- LiCdBi [F-43m]: PBEsol mass per unit volume 6.964 g/cm3, average nearest-neighbor distance 2.940 Å, a 6.791 Å, mean distance d<sub>avg</sub> of the 4 nearest atoms from the Cd site 2.940 Å